DFT results

We ran harmonic transition-state theory on r²SCAN+rVV10//rev-vdW-DF2 on the dissociation of adsorbed HCOOH to adsorbed HCO and OH on the Mo(110) surface with CO preadsorbed at a coverage of 7.1 nm⁻² (lateral cell area: 1.12 nm²) (remark: the same calculation in rev-vdW-DF2 missed its lab check on clean surfaces' barriers; the layer rearranges into a higher form than its reference, and a lower one may exist) and found that its log10 k_b (s⁻¹ per site, unit coverages) at 300 °C is -5.5.